bare θ-TaN(0001), ending in Ta, surface Ta atom (bonded to 3 N, and to Cl of the adsorbate; level with the adsorbate-free surface's top heavy atom; one of 2 alike) beside reacted SiMe3Cl (split into C2H6Si (on Ta), CH3 (on Ta) and Cl (on Ta)), adsorbate coverage of 1.12 per nm²; PBEsol ΔSCF on r2SCAN+rVV10 geometries (remark: its lab check passed, but had no case like this; the surface is metastable, as it has a lower form; other products may be lower); core-level Ta 4f7/2 binding-energy shift (relative to the substrate's own line) -0.62 eV